AlBrI* → AlBr* + I* on Al/Sc-terminated Al3Sc(111) by harmonic transition-state theory on r2SCAN+rVV10//rev-vdW-DF2 (remark: the same calculation in rev-vdW-DF2 missed its lab check on barriers) → log10 of the forward rate constant in s⁻¹ (200 °C) 12.0, log10 of the forward rate constant in s⁻¹ (300 °C) 12.1, log10 of the forward rate constant in s⁻¹ (400 °C) 12.2, log10 of the backward rate constant in s⁻¹ (300 °C, per site at unit coverages) 9.5
amorphous In-Zn mixed oxide with a molar In-to-Zn ratio of 1:1, O atom (bonded to 1 In and 3 Zn; 3.36 Å from the defect) at an O vacancy (charge +2; the missing O was bonded to 3 In and 1 Zn; nearest metals Zn at 2.1 Å, In at 2.2 Å, In at 2.5 Å, In at 2.7 Å and Zn at 3.4 Å) by r2SCAN (remark: not checked against measurements; a learned potential made the glass; without the cell's charged background, about 0.2 eV higher per unit of positive charge; with the core hole its sign may differ) → initial-state O 1s binding-energy shift (relative to its element's mean in the defect-free film) -0.49 eV, initial-state O 1s binding-energy shift (relative to the same atom without the defect) -0.07 eV
lead at the Σ9 (221)[1-10] symmetric tilt grain boundary in fcc gold, one impurity atom per 0.77 nm² by PBEsol (remark: the same calculation in r2SCAN missed its lab check) → segregation energy from a substitutional site in bulk Au (negative if bound) (most stable site) -0.61 eV
Si, interstitial Nb (Nb(i)), charge 0, spin 1/2, about C3v symmetry, nucleus: Si with 4 Si at 2.36 Å, 5.93 Å from the atom with the most spin, mean of 3 alike by r2SCAN on HSE06 geometries (remark: sensitive to the k-mesh; the isotropic part lacks core polarization) → isotropic ²⁹Si hyperfine coupling a -11.6 MHz, axial ²⁹Si hyperfine coupling b (A∥ = a + 2b) -0.90 MHz
polar orthorhombic (Pca21) ZrO2 with Sm on 6.25% of the cation sites and compensating vacancies on 1.56% of the O sites, stress-free, one quasi-random Zr30Sm2O63 cell, uniform polarization reversal with the polar and spacer layers swapping roles by r2SCAN+rVV10 (remark: this method missed its lab check; real films switch at far lower fields) → intrinsic coercive field from the path's steepest slope (forward) 7.8 MV/cm, intrinsic coercive field from the path's steepest slope (backward) 4.6 MV/cm
gas-phase dissociation MeNHNH2⁺ → NHMe + NH2⁺, parent molecule: methylhydrazine by ωB97M-V//ωB97X-D3(BJ) (remark: not checked against measurements) → dissociation energy at 0 K 6.34 eV
Ca- and Mo-codoped o-ZrO2 (Pca2₁), Ca at 3.12% and Mo at 3.12% of the cation sublattice, no applied stress, random alloy modelled by one Zr30CaMoO64 SQS, single-domain, axis convention: 1 the longest axis, 3 parallel to P on the fluorite-referenced branch by LDA (remark: not checked against measurements) → elastic constant C11 377 GPa, elastic constant C22 378 GPa, elastic constant C33 357 GPa, elastic constant C23 128 GPa, elastic constant C13 120 GPa, elastic constant C12 154 GPa
CuAl(111) surface (C2/m), outer planes as cut: Cu2/Al/Al/Cu at depths of 0.0/0.3/0.4/1.1 Å, axes: 12.1 × 4.1 × 6.9 Å by optB88-vdW//rev-vdW-DF2 (remark: not checked against measurements) → surface energy (at mid-range chemical potentials) 1.7 J/m2
melt-quenched amorphous InGaZnO4 (quench rate 270 K/ps), Ga atom (neighbours O at 1.81, 1.83 and 1.84 Å; H at 1.62 Å; nearest metal Zn at 3.03 Å; 1.62 Å from the defect) at an O vacancy holding one H (charge +1; as H on metal; the missing O was bonded to 1 In, 1 Ga and 2 Zn; nearest metals Ga at 1.9 Å, Zn at 2.0 Å, In at 2.1 Å, Zn at 2.6 Å and Ga at 3.5 Å) by r2SCAN (remark: not checked against measurements; a learned potential made the glass; without the cell's charged background, about 0.2 eV higher per unit of positive charge; with the core hole its sign may differ) → initial-state Ga 1s binding-energy shift (relative to its element's mean in the defect-free film) -0.17 eV, initial-state Ga 1s binding-energy shift (relative to the same atom without the defect) 0.16 eV
hydroxyl-covered monoclinic ZrO2(-111) with a bridging OH density of 4.5 × 10¹⁴ cm⁻², surface O atom (bonded to Zr, and to Mo of the adsorbate; 0.8 Å above the adsorbate-free surface's top heavy atom) beside the adsorbed product of the step O-H* + MoO2Cl2 → O-MoO2Cl* + HCl, areal coverage of 0.75 per square nanometer by r2SCAN+rVV10 (remark: the product may have lower forms) → bond length O-Zr 2.21 Å, bond length O-Mo (to the adsorbate) 1.78 Å
aqueous Ti(OH)2F-OTi(OH)3 + F⁻ reaction (Ti–O cleavage, TiO2 cluster model), 1 M etchant, 3 more waters treated explicitly, bond from the metal to the incoming group forms first by r2SCAN-D4/SMD//B3LYP-D4 (remark: this method missed its lab check; includes the metal's uptake of water; the metal may hold too few waters; forms with a further bridge, which can be much lower, were left out) → Gibbs energy of the reactant complex relative to the separated reactants (25 °C) -14.7 kJ/mol, Gibbs energy of the first transition state relative to the separated reactants (Ti-F forms, 25 °C) 0.9 kJ/mol, Gibbs energy of the first intermediate relative to the separated reactants (with the bond whole and a new group other than water on the metal, 25 °C) -40.0 kJ/mol, Gibbs energy of the second transition state relative to the separated reactants (H transfer, 25 °C) -8.6 kJ/mol, Gibbs energy of the second intermediate relative to the separated reactants (with the bond whole and a new group other than water on the metal, 25 °C) -13.6 kJ/mol, Gibbs energy of the third transition state relative to the separated reactants (Ti-O breaks, 25 °C) 2.1 kJ/mol
the reaction CH3C(CH)CHC(CH)CH3* → CH3C(C)CHC(CH)CH3* + H* on Ru(10-15) by harmonic transition-state theory on RPBE//rev-vdW-DF2 → log10 of the forward rate constant in s⁻¹ (200 °C) 10.8, log10 of the forward rate constant in s⁻¹ (300 °C) 11.3, log10 of the forward rate constant in s⁻¹ (400 °C) 11.6, log10 of the backward rate constant in s⁻¹ (300 °C, per site at unit coverages) 7.0